Computed values

An O atom (bonded to 2 Ga and 1 Zn; 2.76 Å from the defect) at an O vacancy holding one H (charge +1; as H on metal; the missing O was bonded to 2 In and 1 Ga; nearest metals Ga at 1.8 Å, In at 2.0 Å, In at 2.4 Å, Zn at 3.2 Å and Zn at 3.3 Å) in amorphous InGaZnO4 cooled from the melt at 3 K/ps was studied in LAK on r2SCAN geometries (remark: such values missed their lab check; a learned potential made the glass), where its ¹⁷O C_Q equals 4.71 MHz.